Calculated properties

At the rev-vdW-DF2 level, Ga2TeS (P2/m) shows a volume per atom of 26.3 Å^3/atom. At the r2SCAN level, Cd2SnSeS3 (P1) shows a volume per atom of 26.6 Å^3/atom. At the HSE06 level, Sr4PSbICl (P2/m) shows a volume per atom of 35.9 Å^3/atom. According to PET-OMat-S (machine-learned potential), RhPt2Al4 (C2/m) has a volume per atom of 15.4 Å^3/atom.